DFT results

Within r2SCAN, Cl$_3$CrCs$_2$I$_3$In (space group No. 42) is found to have a total magnetic moment per atom of 0.30 μB/atom.
Within HSE06, intermetallic RhPtNiAl$_3$ (space group No. 99) is found to have a density of states within about 0.4 eV of the Fermi energy of 0.262 states/eV per atom.
A neutral bromine vacancy defect (next to 3 Ge) in a sheet of Br$_6$Ge$_2$Pb (cell size N$_{atoms}$ = 27) was studied in HSE06, where its electron affinity (EA) equals 4.34 eV.
Within PBEsol, the intermetallic MgYCu$_2$ (110) surface (space group No. 225) (film 4.6 angstroms in thickness) is found to have an E$_{surf}$ of 1.18 J/m².
A zinc-on-vanadium substitution in CrVO4-type InO$_4$V (1 out of 6) was studied in r2SCAN+rVV10 (remark: doubtful: it includes the strain energy of another functional's geometry), where its substitutional energy equals 9.92 eV.
A neutral indium vacancy defect (site 1 of 6) in AlAs$_4$In$_6$Sb$_3$ (space group No. 160) (42-atom cell, chemical potentials of the pure elements) was studied in LDA (remark: doubtful: it includes the strain energy of another functional's geometry), where its defect formation enthalpy ΔH$_f$ equals 2.40 eV.
Al$_2$GeTe (space group No. 122) was studied in BEEF-vdW, where its orientationally averaged effective hole mass (harmonic average) equals 0.197 m₀, its Voigt–Reuss–Hill shear modulus equals 28.75 GPa, its isotropic Young's modulus in the Voigt–Reuss–Hill (VRH) scheme equals 71.92 GPa, its elastic constant C$_{11}$ equals 73.90 GPa, its elastic constant C$_{12}$ equals 34.58 GPa and its elastic constant C$_{13}$ equals 34.59 GPa.
Co3PtNi2 (space group P3m1) was studied in EAM (force field), where its frequency of the lowest Γ-point optical mode (negative values denote imaginary frequencies) equals 50.24 cm^-1.